DFT results

r2SCAN meta-GGA predicts that orthorhombic Lu2ReC2 (#62) has a real dielectric function ε1(633 nm) of 7.5 and an imaginary part of the relative permittivity at 633 nm of 15.